DFT results

Calculations on SrCu2GeS4 [C2, No. 5] (T = 300 K) with r2SCAN meta-GGA yield a phonon frequency below which 50% of the heat is carried of 35 1/cm and a phonon frequency below which 90% of the heat is carried of 112 1/cm.
Calculations on MgScInS4 [Imma, No. 74] (T = 300 K) with r2SCAN meta-GGA yield a phonon frequency below which 50% of the heat is carried of 45 1/cm and a phonon frequency below which 90% of the heat is carried of 123 1/cm.
With r2SCAN meta-GGA, we obtain for NbSbO4 [Pna2_1, No. 33] (T = 300 K) a phonon frequency below which 50% of the heat is carried of 55 1/cm and a phonon frequency below which 90% of the heat is carried of 282 1/cm.
With r2SCAN meta-GGA, we obtain for Ba3Fe2O5Te [P4/mmm, No. 123] (T = 300 K) a phonon frequency below which 50% of the heat is carried of 62 1/cm and a phonon frequency below which 90% of the heat is carried of 274 1/cm.